Calculated properties

the gas-phase addition CrO2Cl2 + BCl3 → CrO(BCl2O)Cl3 was studied in r²SCAN-D4//ωB97X-D3(BJ) (remark: not checked against measurements; part of the path wasn't followed, so the barrier may be higher), where its ΔH_TS (298 K, singlet, step 2 of 2, vs. separated reactants) equals 34.5 kJ mol⁻¹.

the ligand-exchange pathway from Co(CH₂CHCH₂)(CO)₃ + SiCl₄ to CoCl(CO)₃ + SiCl₃CH₂CHCH₂ in the gas phase was studied in r²SCAN-D4//ωB97X-D3(BJ) (remark: not checked against measurements), where its TS enthalpy at 298 K vs. separated reactants (triplet path, step 1 of 2) equals 194.1 kJ mol⁻¹.

Within r²SCAN-D4//ωB97X-D3(BJ), the ligand-exchange pathway from RuOF₄ + Al(CH₃)₂Cl to RuOClF₃ + Al(CH₃)₂F in the gas phase (remark: not checked against measurements) is found to have a ΔH_TS (298 K, singlet, step 1 of 2, vs. separated reactants) of -54.7 kJ mol⁻¹.

the ligand-exchange pathway from MoOF₄ + Al(C₂H₅)₃ to MoO(C₂H₅)F₃ + Al(C₂H₅)₂F in the gas phase was studied in ωB97M-V//ωB97X-D3(BJ) (remark: not checked against measurements), where its ΔH_TS (298 K, singlet, step 2 of 2, vs. separated reactants) equals -63.5 kJ mol⁻¹.

Within ωB97M-V//ωB97X-D3(BJ), the gas-phase silylation Ir(EtCp)(CO)2 + SiH4 → Ir(SiH3)(CO)2 + EtCpH (EtCpH: 1-ethylcyclopentadiene) (remark: not checked against measurements) is found to have a ΔH_TS (298 K, singlet, step 2 of 2, vs. separated reactants) of 120.9 kJ mol⁻¹.

the gas-phase protolysis Ti(N(CH3)2)2Cl2 + N2H4 → Ti(N(CH3)2)2(NH2NH)Cl + HCl was studied in r²SCAN-D4//ωB97X-D3(BJ) (remark: the same calculation in ωB97M-V missed its lab check on activation energies; DFT didn't confirm the whole path), where its ΔH_TS (298 K, singlet, step 1 of 2, vs. separated reactants) equals 1.9 kJ mol⁻¹.

the gas-phase protolysis Ru(CH2CHCH2)2(cod) + HCl → Ru(CH2CHCH2)(cod)Cl + CH3CHCH2 (cod: 1,5-cyclooctadiene) was studied in PBE0-D3(BJ)//ωB97X-D3(BJ) (remark: the same calculation in ωB97M-V missed its lab check on activation energies), where its ΔH_TS (298 K, singlet, step 2 of 2, vs. separated reactants) equals 69.6 kJ mol⁻¹.

Within ωB97M-V//ωB97X-D3(BJ), the gas-phase protolysis Pt(MeCp)(CH3)2I + HI → Pt(MeCp)(CH3)I2 + CH4 (remark: this method missed its lab check on activation energies) is found to have a ΔH_TS (298 K, singlet, step 2 of 2, vs. separated reactants) of 103.8 kJ mol⁻¹.

Within ωB97M-V//ωB97X-D3(BJ), the gas-phase ligand exchange MoO2Cl2 + BBr3 → MoO2BrCl + BBr2Cl (remark: not checked against measurements) is found to have a ΔH_TS (298 K, singlet, step 1 of 2, vs. separated reactants) of 29.9 kJ mol⁻¹.

Within r²SCAN-D4//ωB97X-D3(BJ), the ligand-exchange pathway from Rh(CH₂CHCH₂)(CO)₂ + SiCl(CH₃)₃ to RhCl(CO)₂ + Si(CH₂CHCH₂)(CH₃)₃ in the gas phase (remark: not checked against measurements) is found to have a ΔH_TS (298 K, singlet, step 2 of 2, vs. separated reactants) of 108.0 kJ mol⁻¹.

the gas-phase ligand exchange Cu(hfac)(vtms) + BH3 → CuH(vtms) + BH2OC(CF3)(CHC(CF3)(O)) (hfac: hexafluoroacetylacetonate, vtms: vinyltrimethylsilane, SiC5H12) was studied in ωB97M-V//ωB97X-D3(BJ) (remark: not checked against measurements), where its ΔH_TS (298 K, singlet, step 2 of 2, vs. separated reactants) equals -54.1 kJ mol⁻¹.

the gas-phase protolysis Sc(acac)3 + HI → Sc(acac)2I + Hacac (Hacac: acetylacetone (enol), acac: acetylacetonate) was studied in PBE0-D3(BJ)//ωB97X-D3(BJ) (remark: the same calculation in ωB97M-V missed its lab check on activation energies), where its ΔH_TS (298 K, singlet, step 2 of 2, vs. separated reactants) equals -7.3 kJ mol⁻¹.

the gas-phase reaction CoCp(CO)2 + Si(OCH3)(OSiH3)3 → Co(CH3O)(CO)2 + Si(OSiH3)3(cyclo[CHCHCHCHCH]) (second reactant: a molecular model of a methoxy group; surface modeled: silica) was studied in r²SCAN-D4//ωB97X-D3(BJ) (remark: not checked against measurements), where its ΔH_TS (298 K, singlet, step 1 of 2, vs. separated reactants) equals 176.1 kJ mol⁻¹.

Within r²SCAN-D4//ωB97X-D3(BJ), the ligand-exchange pathway from ScCl₃ + SiF₄ to ScCl₂F + SiClF₃ in the gas phase (remark: not checked against measurements; the saddle lies below the separated products; part of the path wasn't followed, so the barrier may be higher) is found to have a H(TS) − ΣH(isolated reactants) at 298 K for the singlet path of 0.2 kJ mol⁻¹.

the bimolecular gas-phase abstraction step GeH₃ + MoO₂Cl₂ → GeH₃Cl + MoO₂Cl was studied in PBE0-D3(BJ)//ωB97X-D3(BJ) (remark: the same calculation in ωB97M-V missed its lab check on activation energies; the saddle lies below the separated products; part of the path wasn't followed, so the barrier may be higher), where its transition-state enthalpy at 298 K (relative to the separated reactants, doublet path) equals -18.4 kJ/mol.

the gas-phase silylation Pt(CH3)3Cp + SiH4 → Pt(SiH3)(CH3)2Cp + CH4 was studied in PBE0-D3(BJ)//ωB97X-D3(BJ) (remark: not checked against measurements; part of the path wasn't followed, so the barrier may be higher; a lower saddle may exist; one step's saddle wasn't found in DFT), where its ΔH_TS (298 K, singlet, step 1 of 2, vs. separated reactants) equals 122.0 kJ mol⁻¹.

the gas-phase ligand exchange TaI5 + BCl3 → TaClI4 + BCl2I was studied in PBE0-D3(BJ)//ωB97X-D3(BJ) (remark: not checked against measurements), where its ΔH_TS (298 K, singlet, step 2 of 2, vs. separated reactants) equals 10.7 kJ mol⁻¹.

the gas-phase ligand exchange Rh(acac)(cod) + AlI3 → Rh(cod)I + Al(acac)I2 (acac: acetylacetonate, cod: 1,5-cyclooctadiene) was studied in ωB97M-V//ωB97X-D3(BJ) (remark: not checked against measurements; a far lower saddle may exist), where its ΔH_TS (298 K, singlet, step 2 of 2, vs. separated reactants) equals -145.3 kJ mol⁻¹.

the ligand-exchange pathway from B(CH₂CH₃)₂(CH₃) + Zn(C₂H₅)₂ to B(CH₂CH₃)₃ + Zn(C₂H₅)(CH₃) in the gas phase was studied in PW6B95-D3(BJ)//ωB97X-D3(BJ) (remark: not checked against measurements), where its ΔH_TS (298 K, singlet, step 2 of 2, vs. separated reactants) equals 2.5 kJ mol⁻¹.

Within ωB97M-V//ωB97X-D3(BJ), the gas-phase ligand exchange Ni(dmap)2 + Si2H6 → NiH(dmap) + CH3N(CH3)CH2CH(CH3)OSiH2SiH3 (dmap: 1-dimethylamino-2-propoxide) (remark: not checked against measurements) is found to have a TS enthalpy at 298 K vs. separated reactants (triplet path, step 2 of 2) of 1.8 kJ mol⁻¹.

the gas-phase addition MoO₂(C5H7O2)2 + HCHO → Mo(HCOO)(C5H7O2)2(OH) (acac: acetylacetonate) was studied in PW6B95-D3(BJ)//ωB97X-D3(BJ) (remark: not checked against measurements), where its TS enthalpy at 298 K vs. separated reactants (triplet path, step 2 of 2) equals 160.3 kJ mol⁻¹.

the ligand-exchange pathway from PtCl₂(CO)₂ + GeH₄ to PtHCl(CO)₂ + GeH₃Cl in the gas phase was studied in r²SCAN-D4//ωB97X-D3(BJ) (remark: not checked against measurements), where its ΔH_TS (298 K, singlet, step 1 of 2, vs. separated reactants) equals 98.2 kJ mol⁻¹.

Within PBE0-D3(BJ)//ωB97X-D3(BJ), the gas-phase reaction Hf(CH3O)(MeCp)2(CH3) + SiH(NH2)3 → HfH(MeCp)2(CH3) + Si(NH2)3(OCH3) (second reactant: a molecular model of a hydride on nitride; surface modeled: silicon nitride) (remark: not checked against measurements; the saddle lies below the separated products; part of the path wasn't followed, so the barrier may be higher) is found to have a H(TS) − ΣH(isolated reactants) at 298 K for the singlet path of 16.2 kJ mol⁻¹.